Computed values

Al2CuAgTe4 (I-42m); r2SCAN+rVV10; silver electric field gradient (Vzz): -1.62 ×10²¹ V/m²; ηQ(Ag): 0.00; copper electric field gradient (Vzz): -1.48 ×10²¹ V/m²; ηQ(Cu): 0.00; unsigned quadrupole coupling constant (QCC) of Cu: 7.88 MHz; highest nuclear quadrupole resonance frequency of copper: 3.94 MHz